We ran DFT (r2SCAN) on a Ga atom (bonded to 4 O; 3.79 Å from the defect) at an O vacancy holding one H (charge +1; as H on metal; the missing O was bonded to 3 Ga; nearest metals Ga at 1.6 Å, Ga at 2.0 Å, Ga at 3.0 Å, Ga at 3.1 Å and Zn at 3.3 Å) in gallium zinc oxide (amorphous, 5 Ga per 1 Zn) (remark: such values missed their lab check; a learned potential made the glass; includes a lasting rearrangement of the glass) and found that its ⁷¹Ga quadrupolar coupling constant C_Q is 23.0 MHz and its EFG tensor asymmetry is 0.26.
When a Ga atom (bonded to 4 O; 3.28 Å from the defect) at an O vacancy with one H 2.5 Å away (charge -1; as H on metal; the missing O was bonded to 3 Ga; the metals nearest to the vacant site are Ga at 1.1 Å, Ga at 1.6 Å, Ga at 2.5 Å, Ga at 3.1 Å and Ga at 3.4 Å) in amorphous Ga2O3 is calculated with LAK on r2SCAN geometries (remark: such values missed their lab check; a learned potential made the glass; metals trap two of the electrons), the ⁷¹Ga quadrupolar coupling constant C_Q is 23.1 MHz.
When a Ga atom (bonded to 4 O at 1.86 to 1.89 Å) in gallium zinc oxide (amorphous, 1 Ga per 1 Zn) (undefected host, quenched structure no. 5) is calculated with HSE06 on r2SCAN geometries (remark: such values missed their lab check; a learned potential made the glass; the sign means little, as η is near 1), the ⁷¹Ga quadrupolar coupling constant C_Q is 12.9 MHz.
When a Ga atom (bonded to 4 O at 1.82 to 1.87 Å) in gallium zinc oxide (amorphous, 2 Ga per 1 Zn) (undefected host, quenched structure no. 8) is calculated with DFT (r2SCAN) (remark: such values missed their lab check; a learned potential made the glass), the ⁷¹Ga quadrupolar coupling constant C_Q is -14.5 MHz and the EFG tensor asymmetry is 0.66.